PBE0-D3(BJ) on r2SCAN+rVV10 geometries gives one He atom in SiO₂ in the amorphous state (diffusion bottleneck of a single cell, in an Si6O6 ring, centered 2.31 Å from the closest atom of the guest-free glass, closest contact d(He–O) = 2.47 Å) (remark: not checked against measurements; a learned potential made the glass) a barrier to permeation (highest point of the easiest path through the glass, relative to the free gas) of 0.15 eV and a barrier to diffusion (highest point of the easiest path through the glass, relative to the lowest site) of 0.21 eV.

r2SCAN on r2SCAN+rVV10 geometries predicts that one HF molecule in Si₄₀C₄₄H₆₀ model of a-SiC:H at 42 at% H (at the migration bottleneck of one glass model, centred 1.68 Å from the nearest atom before gas insertion, tightest contact 1.30 Å from guest H to host H) (remark: not checked against measurements; the glass is a bond-switching model) has a barrier to permeation (highest point of the easiest path through the glass, relative to the free gas) of 0.43 eV and a barrier to diffusion (highest point of the easiest path through the glass, relative to the lowest site) of 0.75 eV.

r2SCAN on r2SCAN+rVV10 geometries predicts that one CH4 molecule in hydrogenated amorphous carbon (a-C:H) with 36% H (modelled as C96H54) (at one cell's bottleneck, centred 1.65 Å from the nearest atom of the undisturbed glass, closest contact H to H 1.74 Å) (remark: not checked against measurements; the glass is a bond-switching model) has a barrier to permeation (highest point of the easiest path through the glass, relative to the free gas) of 2.44 eV and a barrier to diffusion (highest point of the easiest path through the glass, relative to the lowest site) of 2.57 eV.

r2SCAN on r2SCAN+rVV10 geometries predicts that one NH3 molecule in H-free amorphous silicon oxycarbide with 9 at.% C (Si₄₂C₁₀O₆₄ model) (at the bottleneck of one simulation cell, within a ring of 9 Si, 2 C and 7 O, centered 1.57 Å from the nearest atom of the unperturbed glass, shortest contact H···O 1.70 Å) (remark: not checked against measurements; the glass is a bond-switching model; for the intact gas, which may also react with the glass) has a barrier to permeation (highest point of the easiest path through the glass, relative to the free gas) of 2.05 eV and a barrier to diffusion (highest point of the easiest path through the glass, relative to the lowest site) of 2.69 eV.

r2SCAN+rVV10 predicts that one NO molecule in amorphous Si₄₆N₃₂C₂₆H₂₈ (SiCN:H, [H] = 21 at.%) (at the bottleneck of one cell, ring of 9 Si, 4 C and 5 N atoms, centered 1.43 Å from the nearest atom of the unperturbed glass, shortest contact N–H 1.84 Å) (remark: not checked against measurements; the glass is a bond-switching model; the search can miss sites where the gas takes an electron or reacts; for the intact gas, which may also react with the glass) has a barrier to permeation (highest point of the easiest path through the glass, relative to the free gas) of 1.82 eV, a barrier to diffusion (highest point of the easiest path through the glass, relative to the lowest site) of 1.98 eV and a zero-point correction to the barrier to permeation of 0.06 eV.

rev-vdW-DF2 on r2SCAN+rVV10 geometries predicts that one Cl2 molecule in organosilicate glass (SiCOH) with CH2 as a quarter of its bridges (modelled as Si32C16O48H32) (at one cell's bottleneck, in a ring of 8 Si, 1 C and 7 O atoms, centred 1.45 Å from the nearest atom of the undisturbed glass, closest contact Cl to H 2.40 Å) (remark: not checked against measurements; the glass is a bond-switching model; for the intact gas, which may also react with the glass) has a barrier to permeation (highest point of the easiest path through the glass, relative to the free gas) of 0.85 eV and a barrier to diffusion (highest point of the easiest path through the glass, relative to the lowest site) of 1.41 eV.

rev-vdW-DF2 on r2SCAN+rVV10 geometries gives one triplet O2 molecule in OH-containing amorphous SiO₂ (OH/Si molar ratio 1/6, cell composition Si₃₆O₇₅H₆) (one supercell's bottleneck, ring window of 10 Si + 10 O atoms, centered 2.28 Å from the nearest atom of the guest-free host, minimum contact distance d(O–O) = 2.58 Å) (remark: not checked against measurements; the glass is a bond-switching model; the search can miss sites where the gas takes an electron or reacts) a barrier to permeation (highest point of the easiest path through the glass, relative to the free gas) of 0.37 eV and a barrier to diffusion (highest point of the easiest path through the glass, relative to the lowest site) of 0.61 eV.

r2SCAN+rVV10 predicts that one He atom in ZrO₂ in the amorphous state (diffusion bottleneck of a single cell, in an Zr3O3 ring, centered 1.29 Å from the closest atom of the guest-free glass, closest contact d(He–O) = 1.98 Å) (remark: not checked against measurements; a learned potential made the glass; bonds of the glass change) has a barrier to permeation (highest point of the easiest path through the glass, relative to the free gas) of 2.26 eV, a barrier to diffusion (highest point of the easiest path through the glass, relative to the lowest site) of 2.11 eV and a zero-point correction to the barrier to permeation of 0.09 eV.

r2SCAN on r2SCAN+rVV10 geometries predicts that one He atom in amorphous Si₃₆N₂₂C₂₈H₅₄ (SiCN:H, [H] = 39 at.%) (remark: not checked against measurements; the glass is a bond-switching model) has a barrier to permeation (highest point of the easiest path through the glass, relative to the free gas, median over 5 cells) of 0.16 eV and a barrier to diffusion (highest point of the easiest path through the glass, relative to the lowest site, median over 5 cells) of 0.15 eV.

rev-vdW-DF2 on r2SCAN+rVV10 geometries predicts that one Ar atom in Ta₂O₅ in the amorphous state (diffusion bottleneck of a single cell, in an Ta5O5 ring, centered 1.99 Å from the closest atom of the guest-free glass, closest contact d(Ar–O) = 2.47 Å) (remark: not checked against measurements; a learned potential made the glass; bonds of the glass change) has a barrier to permeation (highest point of the easiest path through the glass, relative to the free gas) of 3.38 eV and a barrier to diffusion (highest point of the easiest path through the glass, relative to the lowest site) of 3.09 eV.

PBE0-D3(BJ) on r2SCAN+rVV10 geometries gives one H2O molecule in methyl-terminated OSG (SiCOH) with Me/Si ≈ 0.67 (Si₂₇C₁₈O₄₅H₅₄ cell) (at the bottleneck of one simulation cell, in a ring of 7 Si and 7 O, centered 2.22 Å from the nearest atom of the unperturbed glass, shortest contact H–H 1.95 Å) (remark: not checked against measurements; the glass is a bond-switching model; a lower path may be missing) a barrier to permeation (highest point of the easiest path through the glass, relative to the free gas) of 0.17 eV and a barrier to diffusion (highest point of the easiest path through the glass, relative to the lowest site) of 0.59 eV.

rev-vdW-DF2 on r2SCAN+rVV10 geometries gives one Ne atom in hydrogenated amorphous Si network (H₁₂Si₁₀₈) in which 10% of the atoms are H (at the bottleneck of one cell, ring of 9 Si atoms, centered 2.25 Å from the nearest atom of the unperturbed glass, shortest Ne–Si distance 2.47 Å) (remark: not checked against measurements; a learned potential made the glass) a barrier to permeation (highest point of the easiest path through the glass, relative to the free gas) of 2.62 eV and a barrier to diffusion (highest point of the easiest path through the glass, relative to the lowest site) of 2.60 eV.

r2SCAN on r2SCAN+rVV10 geometries gives one He atom in Si₃N₄ in the amorphous state (diffusion bottleneck of a single cell, in an Si4N4 ring, centered 1.85 Å from the closest atom of the guest-free glass, closest contact d(He–N) = 2.02 Å) (remark: not checked against measurements; a learned potential made the glass) a barrier to permeation (highest point of the easiest path through the glass, relative to the free gas) of 2.55 eV and a barrier to diffusion (highest point of the easiest path through the glass, relative to the lowest site) of 2.31 eV.

PBE0-D3(BJ) on r2SCAN+rVV10 geometries gives one Kr atom in borophosphosilicate glass (BPSG) with 3 B and 2 P atoms per 14 Si atoms (Si₂₈B₆P₄O₇₅ cell) (at the bottleneck window of one cell, a ring made up of 5 Si, 1 B, 1 P and 7 O, centered 2.05 Å from the nearest atom of the guest-free glass, shortest contact r(Kr···O) = 2.66 Å) (remark: not checked against measurements; the glass is a bond-switching model) a barrier to permeation (highest point of the easiest path through the glass, relative to the free gas) of 1.63 eV and a barrier to diffusion (highest point of the easiest path through the glass, relative to the lowest site) of 1.75 eV.

r2SCAN+rVV10 gives one N2 molecule in amorphous Al2SiO5 (at one cell's bottleneck, in a ring of 4 Al, 2 Si and 6 O atoms, centred 1.57 Å from the nearest atom of the undisturbed glass, closest contact N to O 2.40 Å) (remark: not checked against measurements; a learned potential made the glass; bonds of the glass change; a lower path may be missing) a barrier to permeation (highest point of the easiest path through the glass, relative to the free gas) of 3.09 eV, a barrier to diffusion (highest point of the easiest path through the glass, relative to the lowest site) of 3.01 eV and a zero-point correction to the barrier to permeation of 0.06 eV.

r2SCAN+rVV10 predicts that one HF molecule in OSG (SiCOH) with one methyl group per Si atom (modeled as Si₂₂C₂₂O₃₃H₆₆) (at the migration bottleneck of one glass model, centred 0.51 Å from the nearest atom before gas insertion, tightest contact 1.57 Å from guest H to host O) (remark: not checked against measurements; the glass is a bond-switching model; a lower path may be missing) has a barrier to permeation (highest point of the easiest path through the glass, relative to the free gas) of -0.16 eV, a barrier to diffusion (highest point of the easiest path through the glass, relative to the lowest site) of 0.42 eV and a zero-point correction to the barrier to permeation of 0.08 eV.